Computed values

CaMg3SiN4 in I41/a was studied in r²SCAN shifted to the HSE06 gap, where its RI (long-wavelength limit) equals 2.09, its electronic part of the relative permittivity (εel) equals 4.37, its refractive index at a wavelength of 589 nm equals 2.16, its zero-frequency electronic birefringence Δn(0) equals 0.056, its Δn(589 nm) equals 0.069 and its Abbe number (νd) equals 23. Within r²SCAN+rVV10 shifted to the HSE06 gap, Rb2LiInP2 in Ibam, orthorhombic is found to have a RI (long-wavelength limit) of 2.55, an electronic part of the relative permittivity (εel) of 6.52, a refractive index at a wavelength of 589 nm of 2.94, a zero-frequency electronic birefringence Δn(0) of 0.150, a Δn(589 nm) of 0.263 and a direct absorption edge (α = 1 μm⁻¹) of 2.16 eV. C7H8CdN4O5S in P21, monoclinic was studied in r²SCAN+rVV10 shifted to the HSE06 gap, where its RI (long-wavelength limit) equals 1.72, its electronic part of the relative permittivity (εel) equals 2.97, its refractive index at a wavelength of 589 nm equals 1.76, its zero-frequency electronic birefringence Δn(0) equals 0.259, its Δn(589 nm) equals 0.286 and its Abbe number (νd) equals 33. CsUCl6 in R-3m, rhombohedral was studied in r²SCAN+U shifted to the HSE06 gap, where its RI (long-wavelength limit) equals 1.72, its electronic part of the relative permittivity (εel) equals 2.97, its refractive index at a wavelength of 589 nm equals 1.77, its zero-frequency electronic birefringence Δn(0) equals 0.002, its Δn(589 nm) equals 0.003 and its Abbe number (νd) equals 21. Within r²SCAN shifted to the HSE06 gap, Li2LaIO6 in R-3, rhombohedral is found to have a RI (long-wavelength limit) of 1.82, an electronic part of the relative permittivity (εel) of 3.33, a refractive index at a wavelength of 589 nm of 1.85, a zero-frequency electronic birefringence Δn(0) of 0.052, a Δn(589 nm) of 0.056 and an Abbe number (νd) of 45. Within r²SCAN+U+rVV10 shifted to the HSE06 gap, C4H6K2MoO11 in P21, monoclinic is found to have a RI (long-wavelength limit) of 1.67, an electronic part of the relative permittivity (εel) of 2.79, a refractive index at a wavelength of 589 nm of 1.70, a zero-frequency electronic birefringence Δn(0) of 0.052, a Δn(589 nm) of 0.057 and an Abbe number (νd) of 36. Cs2Ce2Se5 in Cmce, orthorhombic was studied in r²SCAN+rVV10 shifted to the HSE06 gap, where its RI (long-wavelength limit) equals 3.08, its electronic part of the relative permittivity (εel) equals 9.46, its refractive index at a wavelength of 589 nm equals 2.69, its zero-frequency electronic birefringence Δn(0) equals 0.808, its Δn(589 nm) equals 0.268 and its direct absorption edge (α = 1 μm⁻¹) equals 1.15 eV. Tl3Sr2UTe6 in C2/m was studied in r²SCAN+rVV10 shifted to the HSE06 gap, where its RI (long-wavelength limit) equals 3.22, its electronic part of the relative permittivity (εel) equals 10.4, its refractive index at a wavelength of 589 nm equals 3.00, its zero-frequency electronic birefringence Δn(0) equals 0.225, its Δn(589 nm) equals 0.349 and its direct absorption edge (α = 1 μm⁻¹) equals 0.94 eV. Within r²SCAN+rVV10 shifted to the HSE06 gap, ZrSnTe3 in Pnma, orthorhombic is found to have a RI (long-wavelength limit) of 3.78, an electronic part of the relative permittivity (εel) of 14.3, a refractive index at a wavelength of 589 nm of 3.89, a zero-frequency electronic birefringence Δn(0) of 0.434, a Δn(589 nm) of 1.076 and a direct absorption edge (α = 1 μm⁻¹) of 0.67 eV. Within r²SCAN shifted to the HSE06 gap, Na2Ca3Ta2O9 in R32 is found to have a RI (long-wavelength limit) of 1.84, an electronic part of the relative permittivity (εel) of 3.38, a refractive index at a wavelength of 589 nm of 1.87, a zero-frequency electronic birefringence Δn(0) of 0.050, a Δn(589 nm) of 0.055 and an Abbe number (νd) of 39. SrAl2O(BO3)2 in R-3c, rhombohedral was studied in r²SCAN shifted to the HSE06 gap, where its RI (long-wavelength limit) equals 1.52, its electronic part of the relative permittivity (εel) equals 2.32, its refractive index at a wavelength of 589 nm equals 1.53, its zero-frequency electronic birefringence Δn(0) equals 0.042, its Δn(589 nm) equals 0.044 and its Abbe number (νd) equals 72. Within r²SCAN+rVV10 shifted to the HSE06 gap, C3H10Cl2N2Pd in Pbcm, orthorhombic is found to have a RI (long-wavelength limit) of 1.76, an electronic part of the relative permittivity (εel) of 3.11, a refractive index at a wavelength of 589 nm of 1.80, a zero-frequency electronic birefringence Δn(0) of 0.113, a Δn(589 nm) of 0.127 and an Abbe number (νd) of 33.